DFT results

Q: What does transition-state theory on r2SCAN+rVV10 give for the reaction Ge2H6(g) → Ge2H5* + H* (dissociative adsorption) at two neighbouring atoms of a step's edge (bare Si and bare Si) on Si(001)-(2×1) with SB steps lacking rebonded edge atoms and H passivation away from the reaction site (4.73 nm² cell) (remark: this method missed its lab check on barriers; a barrierless path may exist; a spin crossing wasn't calculated)?
A: The log10 of the rate of crossing the barrier in s⁻¹ (from the gas at 1 Torr, per free site, 400 °C) is 3.0, the log10 of the rate of crossing the barrier in s⁻¹ (from the gas at 1 Torr, per free site, 600 °C) is 2.8, the log10 of the rate of crossing the barrier in s⁻¹ (from the gas at 1 Torr, per free site, 800 °C) is 2.6, the log10 of the rate of crossing the barrier in s⁻¹ (from the gas at 1 Torr, per free site, 1000 °C) is 2.6, the log10 of the rate constant of crossing the barrier in s⁻¹ (from the adsorbed state, 400 °C) is 12.1 and the log10 of the rate constant of crossing the barrier in s⁻¹ (from the adsorbed state, 600 °C) is 12.2.